Computed values

TiAl2PbO6 (001) surface in C2/c, 5.5 Å slab by MACE-MPA-0 (machine-learned potential) -> surface energy 0.6 J/m2